DFT results

Within r2SCAN+rVV10, orthorhombic Au4MnGa (Cmmm, orthorhombic) is found to have a density of electronic states g(E) within roughly 0.2 eV on either side of the Fermi level of 0.276 states/eV per atom, a spin polarization near EF of -5.59 % and a maximum site-projected spin moment of 4.195 Bohr magnetons.
Within r2SCAN+rVV10, InAl2N2Sb (P3m1) is found to have a density of electronic states g(E) within roughly 0.2 eV on either side of the Fermi level of 0.209 states/eV per atom.
cubic Nb3S (Pm-3n, cubic) was studied in DFT-HSE06, where its density of electronic states g(E) within roughly 0.2 eV on either side of the Fermi level equals 0.494 states/eV per atom.
Within DFT-PBEsol, rhombohedral As2Te3 (R-3c, rhombohedral) is found to have a density of electronic states g(E) within roughly 0.2 eV on either side of the Fermi level of 0.182 states/eV per atom.
tetragonal Gd3S2F4 (I4/mmm, tetragonal) was studied in HSEsol, where its density of electronic states g(E) within roughly 0.2 eV on either side of the Fermi level equals 0.159 states/eV per atom, its spin polarization near EF equals 54.15 % and its maximum site-projected spin moment equals 7.024 Bohr magnetons.
Hf2Mn3Fe (R-3m) (+2.25% biaxial strain in the (10-10) plane, other dimensions held) was studied in DFT-PBEsol (remark: doubtful: the average over energy may be far from the value at the Fermi level itself, and can even change the other way), where its density of electronic states g(E) within roughly 0.2 eV on either side of the Fermi level equals 0.948 states/eV per atom.
Within DFT-r2SCAN, BaLa2Ir (R-3m) is found to have a density of electronic states g(E) within roughly 0.2 eV on either side of the Fermi level of 0.878 states/eV per atom and an average vF of 3.339 10⁵ m/s.
TiNi2In (P4/mmm) was studied in DFT-PBEsol, where its density of electronic states g(E) within roughly 0.2 eV on either side of the Fermi level equals 0.598 states/eV per atom and its average vF equals 3.324 10⁵ m/s.
Within DFT (LDA), FeGe2 (I4/mcm) is found to have a density of electronic states g(E) within roughly 0.2 eV on either side of the Fermi level of 0.604 states/eV per atom, a spin polarization near EF of -35.02 % and a maximum site-projected spin moment of 1.033 Bohr magnetons. Experiment gives it an ordered moment of 1 μB (for Fe, 4.2 K, approximate).
Nb3InN (Cmcm) was studied in HSEsol, where its density of electronic states g(E) within roughly 0.2 eV on either side of the Fermi level equals 0.498 states/eV per atom.
trigonal Hg2ZnSb2 (P3m1, trigonal) was studied in DFT-PBEsol, where its density of electronic states g(E) within roughly 0.2 eV on either side of the Fermi level equals 0.395 states/eV per atom.
orthorhombic CaFeSn2 (Cmcm, orthorhombic) was studied in DFT (LDA), where its density of electronic states g(E) within roughly 0.2 eV on either side of the Fermi level equals 0.809 states/eV per atom and its maximum site-projected spin moment equals 1.876 Bohr magnetons.